DFT results

HISS run on Na₂MgSnSe₄ (space group I4̄) finished: calculated minimum direct energy gap = 3.062 eV, directionally averaged hole effective mass (harmonic mean) = 0.647 m0